Relaxed structures from a DFT study of the etch step (*Ge)GeF3 + F(g) → *Ge• + GeF4(g) (F• breaking the last Ge-Ge back bond; once the site has reacted with 2 F2) on Si0.5Ge0.5(100)-(2×1), with one F on each dimer atom

They can include metastable forms and reference structures, such as a clean host or a free molecule. Learned potentials proposed many of the starting structures, and made any amorphous part.

A slab (F12Ge28H16Si28), relaxed in r2SCAN+rVV10 with the first 32 atoms held:
84
Lattice="11.0667 0 0 0 11.0667 0 0 0 27.5" pbc="T T F"
H 3.6 0.84 6.01
H 9.12 0.84 6.01
H 4.7 1.92 6.02
H 10.26 1.95 6.04
H 0.81 3.58 6.04
H 6.37 3.6 6.02
H 1.93 4.68 6.03
H 7.48 4.72 6.05
H 9.13 6.33 6.04
H 3.58 6.37 6
H 4.72 7.49 6.04
H 10.24 7.5 6.04
H 0.83 9.1 6.05
H 6.34 9.12 6.04
H 1.93 10.23 6.02
H 7.47 10.22 6.02
Ge 2.77 0 6.96
Ge 8.3 0 6.96
Si 0 2.77 6.96
Ge 5.53 2.77 6.96
Ge 2.77 5.53 6.96
Si 8.3 5.53 6.96
Si 0 8.3 6.96
Si 5.53 8.3 6.96
Si 1.38 1.38 8.34
Ge 6.92 1.38 8.34
Si 4.15 4.15 8.34
Ge 9.68 4.15 8.34
Si 1.38 6.92 8.34
Si 6.92 6.92 8.34
Ge 4.15 9.68 8.34
Ge 9.68 9.68 8.34
Si 5.539 0 9.714
Si 2.743 2.792 9.687
Si 0.042 5.52 9.697
Ge 5.533 5.529 9.719
Ge 2.746 8.28 9.745
Si 8.262 8.301 9.662
Ge 0 0.034 9.765
Ge 8.331 2.735 9.783
Ge 9.686 6.949 10.979
Ge 4.171 1.422 11.058
Si 1.345 4.11 11.106
Si 6.958 4.177 11.062
Ge 6.89 9.642 11.103
Si 1.407 9.709 11.08
Si 9.689 1.373 11.218
Ge 4.146 6.9 11.211
Si 8.273 5.606 12.327
Si 2.783 0.003 12.387
Ge 11.055 8.343 12.419
Ge 5.611 2.849 12.48
Si 0.02 2.735 12.552
Ge 2.707 5.45 12.583
Si 5.538 8.307 12.586
Ge 8.322 10.976 12.575
Si 1.415 1.284 13.825
Ge 9.722 4.357 13.753
Si 6.976 6.886 13.818
Si 4.062 9.693 13.824
Ge 6.766 1.237 13.903
Ge 1.292 6.924 13.935
Ge 4.185 4.105 13.991
Si 9.757 9.643 13.963
F 8.298 3.723 14.707
Si 4.925 0.345 15.117
Ge 3.244 2.145 15.112
Ge 8.794 7.785 15.124
Ge 2.211 8.856 15.074
Si 0.492 10.612 15.107
Si 5.544 5.637 15.203
Si 10.546 6.061 15.198
F 9.946 1.908 15.37
Ge 8.25 1.652 15.76
F 4.548 6.713 15.827
F 8.431 11.058 16.283
F 6.293 4.918 16.392
F 0.279 10.956 16.642
F 5.358 11.053 16.606
F 2.774 2.534 16.741
F 10.898 5.585 16.67
F 8.232 8.112 16.734
F 2.628 8.553 16.735
F 7.978 2.518 17.198

A slab (F13Ge28H16Si28, net moment 1 μB), relaxed in r2SCAN+rVV10 with the first 32 atoms held:
85
Lattice="11.0667 0 0 0 11.0667 0 0 0 27.5" pbc="T T F"
H 3.6 0.84 6.01
H 9.12 0.84 6.01
H 4.7 1.92 6.02
H 10.26 1.95 6.04
H 0.81 3.58 6.04
H 6.37 3.6 6.02
H 1.93 4.68 6.03
H 7.48 4.72 6.05
H 9.13 6.33 6.04
H 3.58 6.37 6
H 4.72 7.49 6.04
H 10.24 7.5 6.04
H 0.83 9.1 6.05
H 6.34 9.12 6.04
H 1.93 10.23 6.02
H 7.47 10.22 6.02
Ge 2.77 0 6.96
Ge 8.3 0 6.96
Si 0 2.77 6.96
Ge 5.53 2.77 6.96
Ge 2.77 5.53 6.96
Si 8.3 5.53 6.96
Si 0 8.3 6.96
Si 5.53 8.3 6.96
Si 1.38 1.38 8.34
Ge 6.92 1.38 8.34
Si 4.15 4.15 8.34
Ge 9.68 4.15 8.34
Si 1.38 6.92 8.34
Si 6.92 6.92 8.34
Ge 4.15 9.68 8.34
Ge 9.68 9.68 8.34
Si 2.752 2.792 9.678
Si 0.041 5.52 9.696
Ge 5.521 5.536 9.728
Ge 2.739 8.281 9.749
Si 8.261 8.309 9.66
Si 5.543 11.065 9.713
Ge 0.006 0.022 9.769
Ge 8.332 2.737 9.781
Ge 9.689 6.96 10.972
Ge 4.173 1.42 11.05
Si 1.355 4.104 11.09
Si 6.954 4.175 11.059
Ge 6.896 9.65 11.109
Si 1.399 9.69 11.105
Si 9.689 1.37 11.208
Ge 4.121 6.902 11.231
Si 8.262 5.63 12.306
Si 2.795 11.064 12.378
Si 0.06 2.706 12.517
Ge 5.601 2.854 12.475
Ge 11.039 8.325 12.461
Ge 2.67 5.442 12.614
Si 5.54 8.306 12.579
Ge 8.32 11.001 12.583
Ge 9.83 4.43 13.642
Si 1.429 1.264 13.822
Si 6.966 6.875 13.811
Si 4.09 9.709 13.81
Ge 6.792 1.289 13.921
Ge 4.169 4.096 13.992
Ge 1.219 6.876 14.009
Si 9.735 9.658 13.978
F 8.51 3.839 14.75
Si 4.957 0.354 15.128
Ge 3.251 2.13 15.119
Ge 2.239 8.862 15.062
Si 0.496 10.6 15.112
Si 5.545 5.615 15.197
Ge 8.682 7.856 15.165
F 10.017 1.902 15.319
Ge 8.319 1.752 15.739
Si 10.652 6.551 15.767
F 4.567 6.679 15.863
F 8.43 0.089 16.275
F 6.323 4.866 16.35
F 10.487 5.103 16.396
F 0.295 10.957 16.644
F 5.368 11.047 16.616
F 2.774 2.53 16.743
F 7.906 8.325 16.65
F 2.759 8.632 16.703
F 0.143 7.442 16.959
F 8.092 2.626 17.179

A slab (F9Ge27H16Si28, net moment 1 μB), relaxed in r2SCAN+rVV10 with the first 32 atoms held:
80
Lattice="11.0667 0 0 0 11.0667 0 0 0 27.5" pbc="T T F"
H 3.6 0.84 6.01
H 9.12 0.84 6.01
H 4.7 1.92 6.02
H 10.26 1.95 6.04
H 0.81 3.58 6.04
H 6.37 3.6 6.02
H 1.93 4.68 6.03
H 7.48 4.72 6.05
H 9.13 6.33 6.04
H 3.58 6.37 6
H 4.72 7.49 6.04
H 10.24 7.5 6.04
H 0.83 9.1 6.05
H 6.34 9.12 6.04
H 1.93 10.23 6.02
H 7.47 10.22 6.02
Ge 2.77 0 6.96
Ge 8.3 0 6.96
Si 0 2.77 6.96
Ge 5.53 2.77 6.96
Ge 2.77 5.53 6.96
Si 8.3 5.53 6.96
Si 0 8.3 6.96
Si 5.53 8.3 6.96
Si 1.38 1.38 8.34
Ge 6.92 1.38 8.34
Si 4.15 4.15 8.34
Ge 9.68 4.15 8.34
Si 1.38 6.92 8.34
Si 6.92 6.92 8.34
Ge 4.15 9.68 8.34
Ge 9.68 9.68 8.34
Si 2.738 2.798 9.666
Si 0.036 5.521 9.698
Ge 5.534 5.533 9.721
Ge 2.748 8.281 9.74
Si 8.265 8.291 9.687
Si 5.541 11.063 9.713
Ge 0 0.035 9.763
Ge 8.33 2.74 9.784
Ge 4.137 1.407 11.023
Ge 9.656 6.891 11.021
Si 1.375 4.134 11.084
Si 6.925 4.152 11.066
Si 1.402 9.699 11.074
Ge 6.908 9.675 11.126
Si 9.709 1.393 11.214
Ge 4.158 6.923 11.21
Si 8.244 5.521 12.395
Ge 11.055 8.321 12.4
Si 2.783 11.057 12.382
Si 0.072 2.758 12.514
Ge 5.574 2.791 12.451
Ge 2.715 5.48 12.577
Si 5.547 8.332 12.593
Ge 8.323 11.057 12.61
Si 1.436 1.303 13.81
Ge 9.743 4.258 13.801
Si 6.965 6.891 13.826
Si 4.119 9.763 13.846
Ge 1.301 6.946 13.944
Si 9.763 9.651 13.91
Ge 6.84 1.376 13.964
Ge 4.187 4.111 13.954
F 8.724 3.187 14.795
Ge 3.26 2.173 15.111
Ge 8.809 7.793 15.09
Ge 2.246 8.893 15.08
Si 0.485 10.625 15.067
Si 5.001 0.437 15.15
Si 5.569 5.595 15.196
Si 10.547 6.048 15.189
F 4.605 6.605 15.961
F 6.411 4.797 16.276
F 0.133 11.053 16.562
F 5.347 11.065 16.641
F 2.742 2.576 16.727
F 10.891 5.625 16.682
F 8.276 8.215 16.696
F 2.623 8.577 16.75
